Calculations on Be2Zn3Se5 (R3m) with HSE06 (remark: doubtful: it includes the strain energy of another functional's geometry) yield an E<sub>form</sub> of -0.85 eV/atom.
With HSE06@PBE, we obtain for monoclinic MoSeTe (Cm, No. 8) (-1% (100) biaxial strain) (remark: doubtful: the step to a band edge, which was taken from another method's bands, may not hold here) a calculated smallest valence-to-conduction band gap at the same k-point of 1.358 eV.
Calculations on monoclinic Ni<sub>3</sub>Al<sub>5</sub> (C2/m, No. 12) (-3% (001) biaxial strain) with r2SCAN yield a volume of 12.6 Å^3/atom.
Calculations on tetragonal Ni<sub>2</sub>FeGaN (P4/mmm, No. 123) with HSE06 yield a volume of 10.9 Å^3/atom.
With HISS, we obtain for hexagonal FeCo<sub>3</sub> (P6<sub>3</sub>/mmc, No. 194) a volume of 12.5 Å^3/atom.
Calculations on cubic Hf<sub>8</sub>V<sub>3</sub>CrIr<sub>4</sub> (Pm-3m, No. 221) with r2SCAN yield a volume of 17.3 Å^3/atom.
Calculations on orthorhombic Ge<sub>4</sub>SPoTe<sub>2</sub> (Fmm2, No. 42) (+0.8% (001) biaxial strain) with PBEsol yield a calculated electronic band gap of 0.00 eV.
Calculations on rhombohedral GaBiTe<sub>2</sub> (R-3m, No. 166) with HSE06 yield a calculated electronic band gap of 0.37 eV.